Computed values

The (11-20) surface of Y4CuZn2Ga [R-3m] (9.9 Å film) was studied in DFT (r2SCAN), where its work function φ equals 3.50 eV. Within HISS, a (100)-oriented surface of LaPtGa₃ [I4mm] (6.5 Å thick film) is found to have a work function φ of 4.07 eV. Within hybrid DFT (HSE06), a (101̄0)-oriented surface of Ba₂IrNiZn₆ [R3̄m] (7.6 Å thick film) is found to have a work function φ of 2.84 eV. Within DFT (r2SCAN), a (110)-oriented surface of La₅Ag₄Sn [P4/mmm] (10.5 Å thick film) is found to have a work function φ of 3.07 eV. Within hybrid DFT (HSE06), a (101) film of TiAg (about 14 Å thick, with Au for the outermost Ag) is found to have a work function φ of 4.38 eV. Within optB86b-vdW, a (112̄0)-oriented surface of Pt₂SnBi [P6̄m2] (6.4 Å thick film) is found to have a work function φ of 4.58 eV. The (10-10) surface of Ca2PdAl3 [P63/mmc] (14.5 Å film) was studied in HSE03, where its work function φ equals 2.94 eV. The (001) surface of Np2Se5 [P42/nmc] (15.5 Å film) was studied in rVV10, where its work function φ equals 4.47 eV. Within vdW-DF-cx, a (110)-oriented surface of Zr₂NbBi [P4/mmm] (15.5 Å thick film) is found to have a work function φ of 4.21 eV. The (111) surface of Hf2Co6B [Fm-3m] (12.9 Å film) was studied in DFT (PBEsol), where its work function φ equals 4.93 eV. The (10-10) surface of Ag5Cu4 [P31m] (8.3 Å film) was studied in r2SCAN+D3(BJ), where its work function φ equals 4.18 eV. Within DFT (r2SCAN), a film, in (001) orientation, of Y₅GeTe₄ (about 9 Å thick, with lutetium in place of the outermost yttrium) is found to have a work function φ of 3.09 eV.